Calculated properties

Mg$_2$SiO$_4$ (space group Cmc2$_1$, #36), at 5 GPa | RS-DDH | calculated minimum vertical band gap: 8.515 eV [experiment: Mg2SiO4 (forsterite, Pnma) at ambient pressure: band gap 8.8 eV (298 K, approximate value)]
Y2In2S (space group R-3m) | HSE12s+SOC | near-Fermi-level density of states (DOS, window half-width ≈ 0.2 eV): 0.498 states/eV per atom